Simulation summary

| compound | case | theory | minimum Rh–Rh bond length [Å] | longest Rh–Rh bond [Å] | d(Rh–F_ads) [Å] |
|---|---|---|---|---|---|
| bare Rh(111) | surface Rh atom (bonded to 9 Rh, and to F of the adsorbate; level with the adsorbate-free surface's top heavy atom; one of 2 alike) beside intact adsorbed SF4, coverage 1.01 per nm² | r²SCAN+rVV10 | 2.64 | 2.72 | 2.23 |